DFT results

Formula; Case; Method; Remark; Highest occupied level relative to that of the polar Pca2_1 film, aligned at the anions [eV]; ΔE_C relative to the polar Pca21 film (aligned at the anions) [eV]
monoclinic ZrO₂, space group P21/c, doped with gallium (6.25% of cation sites) and containing 1.56% compensating oxygen vacancies; epitaxially strained to the (001) plane of the polar phase at +1% biaxial strain, in its own lowest-energy orientation, single Zr₃₀Ga₂O₆₃ SQS; HSE06 on r2SCAN+rVV10 geometries; not checked against measurements; 0.08; 0.26
Ti-doped monoclinic HfO₂ (P21/c) with 12.5% of cation sites substituted; epitaxially strained to the (001) plane of the polar phase at +2% biaxial strain, in its own lowest-energy orientation, single Hf₂₈Ti₄O₆₄ SQS; HSE06 on r2SCAN+rVV10 geometries; not checked against measurements; 0.13; 0.08